Calculated properties

compound & symmetry & system & functional & remark & result \\
\hline
sapphire (Al$_{2}$O$_{3}$) & - & N$_{\mathrm{O}}$-V$_{\mathrm{O}}$ associate, charge 0, spin 1/2, about C1 symmetry, nucleus: O with 4 Al at 1.85 to 1.97 Å, 3.26 Å from the atom with the most spin & r2SCAN on HSE06 geometries & - & e²qQ/h for ¹⁷O 2.14 MHz; N↑ − N↓ in the atom's Voronoi cell 0.022 electrons \\
Si–Cl bond cleavage in SiH$_{3}$-Cl by F⁻ in aqueous solution & - & extra explicit waters: 3, etchant: 1 M, mechanism: associative & DLPNO-CCSD(T)/CBS//B3LYP-D4 plus ωB97M-V/SMD solvation & this method missed its lab check; no saddle was found, so a constrained structure stands in for it; in ωB97M-V/SMD it lies below a neighboring minimum, so is no barrier from that side & Gibbs free energy of the first transition state (Si-F bond formation) relative to the separated reactants at 25 °C 29.8 kJ mol⁻¹ \\
clean Ge(001)-(2×1) & - & reaction BH3(g) → BH2* + H* (dissociative adsorption; BH2 goes to the B atom and H to the Ge atom) at the two atoms of one dimer (bare Ge and bare B), slab model with a 2.56 nm² lateral cell & r2SCAN+rVV10 & not checked against measurements & reactant adsorption energy (negative if bound) -2.06 eV; reaction energy from separated reactants to product -1.63 eV \\
O* + HF* → F* + OH* on Ir(211) & - & - & optB88-vdW//rev-vdW-DF2 & not checked against measurements & reaction energy relative to isolated adsorbed species, without coadsorbate interactions -0.58 eV \\
amorphous phase of Si$_{3}$N$_{4}$ & - & reaction Si-N + H2 → Si-H + H-N of one molecule with one Si-N bond, a single typical 1.75 Å bond between the attacked Si (bound to 4 N) and the leaving N (bound to 3 Si, angles to the bond 113° and 123°) & rev-vdW-DF2 on r2SCAN+rVV10 geometries & not checked against measurements; a learned potential made the glass & initial-state energy (molecule next to the bond) referenced to the free gas and the bare glass 0.99 eV \\
bulk GaF3 & R-3c & etch reaction GaF3(s) + H(Me2amd)(g) → GaF2(Me2amd)(g) + HF(g) (Me2amd = N,N'-dimethylacetamidinate) & ωB97M-V//r2SCAN+rVV10 & only r2SCAN+rVV10 has a lab check's verdict & energy change of the overall reaction per etched atom 2.03 eV \\
ferroelectric LiNbO3 & R3c & La on Li's site & DD-RSH-CAM & the carriers may be the host's own; a charge may not be stable & free-to-bound emission linewidth at 300 K (electron capture in charge state +3) 0.84 eV \\
Be + Ar system (two neutral atoms in free space) & - & lowest potential curve found, separated-atom asymptote set to zero & scalar-relativistic LDA & not checked against measurements & E$_{int}$ at R = 1.3 Å 7.845 eV; E$_{int}$ at R = 1.4 Å 5.308 eV; E$_{int}$ at R = 1.5 Å 3.700 eV; E$_{int}$ at R = 1.6 Å 2.665 eV; E$_{int}$ at R = 1.8 Å 1.504 eV; E$_{int}$ at R = 2 Å 0.896 eV \\
Si & - & B$_{\mathrm{Si}}$-In$_{\mathrm{Si}}$ associate, charge -1, C3v symmetry, local vibrational mode: the only one, 2-fold degenerate & r2SCAN & - & fraction of the mode's kinetic energy localized on the defect's B atom 0.79; largest single-atom fractional contribution to the mode kinetic energy among the 3 Si neighbors 2.04 Å away from the B of the defect 0.07; kinetic energy fraction of the mode localized on the 2nd largest contributor of the 3 Si neighbors at 2.04 Å from the defect B 0.07; kinetic energy fraction of the mode localised on the 3rd largest contributor of the 3 Si neighbours at 2.04 Å from the defect B 0.07 \\
splitting of the silicon–hydrogen bond of Si(SiH$_{3}$)(SnH$_{3}$)(OH)–H (a cluster mimicking SiGeSn) by solvent water & - & associative mechanism in pure water, 3 extra explicit H2O, alternative to the lowest-energy path found & ωB97M-V/C-PCM//B3LYP-D4 & this method missed its lab check; a structure keeps a stray imaginary mode & Gibbs energy of activation at 25 °C taken as the largest increase from the reactants or any preceding minimum 121.0 kJ mol⁻¹ \\
amorphous Ta2O5 with 4.7 OH per nm² & - & reaction Ru(chd)(CO)3 → Ru(chd)(CO)2* + CO (Ru(chd)(CO)3 = tricarbonyl(1,3-cyclohexadiene)ruthenium), 1.27 nm² cell & HSE06-D3(BJ)//r2SCAN+rVV10 & r2SCAN+rVV10 missed its lab check on barriers; a lower path may exist; one patch of a glass that a learned potential made; the slab has a lower form & activation energy from the adsorbed state 1.66 eV; ΔE‡ relative to the separated reactants 0.37 eV \\
amorphous oxide of In and Ga in the atomic ratio 1:1 & - & O atom (neighbours In at 2.02 Å (which has 4 O), In at 2.06 Å (5 O), In at 2.16 Å (6 O)), undefected host, quenched structure no. 1, broadening width 1 eV, energies corrected to reproduce the experimental peak in ZnO & LAK with a full core hole on r2SCAN geometries & such values missed their lab check; a learned potential made the glass & E$_{onset}$ (O K-edge, σ = 0.25 Mb) 531.25 eV; O K-edge XAS centroid (528–548 eV) 538.01 eV; location of the 1st of 3 maxima in the O K-edge absorption cross-section 533.7 eV; energy of the 2nd of 3 peaks in the O K-edge XANES 536.1 eV; E$_{peak}$ (O K-edge absorption, peak 3 of 3) 541.1 eV \\